| Compound | Space group | Functional | Result |
|---|---|---|---|
| C14 Laves phase TaV2 | - | DFT-r2SCAN | volume-normalized absorption cross section of a small nanosphere in water (400–700 nm) 9.2 μm²/μm³; volume-normalized absorption cross section of a small nanosphere in water (700–1350 nm) 3.1 μm²/μm³ |
| Y5Ir | C2/m | DFT-r2SCAN | cell volume per atom 29.1 Å³/atom |
| Ag4SCl2 | P21/m | DFT-HSE06 | calculated smallest direct gap 2.04 eV; calculated E_gap with SO coupling 1.62 eV |
| Y3PtAg2In3 | P-62m | DFT-r2SCAN | shear elastic modulus 38.9 GPa; E-modulus 102 GPa; lateral contraction ratio ν 0.31; mass per unit volume 8.30 g cm⁻³; bulk modulus of elasticity 86.2 GPa; elastic anisotropy (universal index) 1.1 |
| MgFeNpO6 | P-31c | r²SCAN+U | average Bader charge of Mg 1.76 e; average Bader charge of Fe 2.00 e; average Bader charge of Np 2.92 e; average Bader charge of O -1.11 e |
| BiMnSbO6 | P42nm | r²SCAN+U | 5s-projected electron count per Sb site in the occupied bands 0.7; centre of gravity of the occupied Sb 5s states with respect to the Fermi energy -9.43 eV; 5p-projected electron count per Sb site in the occupied bands 1.1; centre of gravity of the occupied Sb 5p states with respect to the Fermi energy -6.07 eV; 2p-projected electron count per O site in the occupied bands 5.0; centre of gravity of the occupied O 2p states with respect to the Fermi energy -4.00 eV |
| La2Mg4CoPt | Amm2 | DFT-r2SCAN | saturation magnetisation μ_0M_s 0.081 T; P(EF) -13 % |
| Rb3BiNp2O9 | P-3m1 | DFT-r2SCAN | magnetic moment per atom 0.00 μB/atom |